Calculated properties

gas-phase reaction cyclo[C(CH2CH3)(SiI3)CHCHCHCH] → cyclo[C(CH2CH3)(SiI2)CHCHCHCH] + I by ωB97M-V//PBE0-D3(BJ) (remark: not checked against measurements) => reaction enthalpy at 298 K 285.0 kJ/mol
gaseous PH2(SiMe3)⁺, doublet, cation of: (trimethylsilyl)phosphine by ωB97X-D3(BJ) => zero-point energy 3.500 eV
polar orthorhombic (Pca21) HfO2 with Sr on 3.12% of the cation sites and compensating vacancies on 1.56% of the O sites, (001) thin film under +1% epitaxial strain, equal biaxial, one Hf31SrO63 SQS supercell, single-domain, Cartesian 1 along the longest lattice vector of the polar cell, 3 along +P with fluorite as the zero of polarization by r²SCAN (remark: not checked against measurements) => piezoelectric constant e33 -1.63 C/m², piezoelectric constant e31 -2.47 C/m², piezoelectric constant e32 -1.73 C/m², piezoelectric constant e15 -0.49 C/m², piezoelectric constant e24 0.43 C/m²
Al0.67Sc0.33N, layered hexagonal, buckling suppressed by constraint, La dopant on 8.33% of cation sites, Al28Sc16La4N48 SQS supercell, one configuration, coherent with wurtzite (0001) at +2% biaxial strain by r²SCAN (remark: not checked against measurements) => energy relative to the wurtzite film 200.6 meV per formula unit
Ni_Si in PtSi(011) (Si termination, depth 1.9 Å), shortest axis b, longest axis c by rev-vdW-DF2 (remark: metastable, as a structure with a displaced host atom lies lower) => height of Ni above the clean surface's top atoms -2.01 Å, displacement of Ni from the lattice site 0.29 Å, distance from Ni to the nearest Si 2.26 Å, distance from Ni to the nearest Pt 2.55 Å, Bader charge of Ni -0.03 e, largest displacement of a host atom 0.59 Å
shorted metal-ferroelectric-metal structure of Pca2_1 Hf0.5Zr0.5O2(001) with Mo(110) as top and bottom electrodes, 8 cation planes thick, ordered alloy, bcc Mo strained to fit the film, abrupt single-domain model, polarization counted from cubic fluorite, polarized from bottom to top, with one O vacancy between cation planes 6 and 7 from the bottom, on a site that is fourfold in the bulk, one per 79 Å², neutral cell, planes counted from the interface that the polarization points away from by r2SCAN+rVV10 (remark: not checked against measurements) => density of states at the Fermi level in cation plane 1 0.098 per eV per cation, density of states at the Fermi level in cation plane 2 0.0059 per eV per cation, density of states at the Fermi level in cation plane 3 0.00033 per eV per cation, density of states at the Fermi level in cation plane 4 3e-05 per eV per cation, density of states at the Fermi level in cation plane 5 6.2e-05 per eV per cation, density of states at the Fermi level in cation plane 6 0.00089 per eV per cation
amorphous TiO2 film surface with an areal OH density of 4.1/nm², reaction O-H* + Si(nPr)(OMe)3 → O-Si(nPr)(OMe)2* + MeOH (Si(nPr)(OMe)3 = trimethoxy(propyl)silane), 1.46 nm² surface unit cell by HSE06-D3(BJ)//r2SCAN+rVV10 (remark: not checked against measurements; one patch of a glass that a learned potential made) => reaction energy (from the separated reactants to the adsorbed products) -0.93 eV, reaction energy (from the separated reactants to the separated products) -0.60 eV, reaction energy (from the separated reactants to the separated products, with the surface annealed) -0.76 eV, desorption energy of the gaseous product 0.33 eV
rhombohedral ZnInGaO4 (indium gallium zinc oxide) in R3m, Na_Ga defect, modeled as ordered, q = -2 defects at 1E20/cm³, 300 K, single-mode relaxation-time approximation, no phonon scattering by electrons or holes by PBEsol (partly with r2SCAN force constants) + T-matrix and Boltzmann transport (remark: the same calculation in r2SCAN missed its lab check on dopants that give free carriers; the defect's scattering is probably a little low; the real, disordered material conducts heat much less well) => phonon frequency (below which 50% of the heat is carried) 1.4 THz, phonon mean free path (below which 50% of the heat is carried) 210 nm